{"formula": "spinel nickel germanate", "case": "(001) plane strained biaxially by +2%", "xc": "hybrid DFT (HSE06)", "computed energy gap [eV]": 3.63}
{"formula": "cubic RuPdP", "sg": "F-43m, No. 216", "xc": "r2SCAN+SOC", "computed energy gap [eV]": 0.00}
{"formula": "YSc2In2N5", "sg": "Cm", "xc": "DFT (r2SCAN)", "computed energy gap [eV]": 1.61}
{"formula": "tetragonal In5As4Sb", "sg": "I-4, No. 82", "case": "+2.4% shear deformation between [001] and [110]", "xc": "hybrid DFT (HSE06)", "computed energy gap [eV]": 0.25}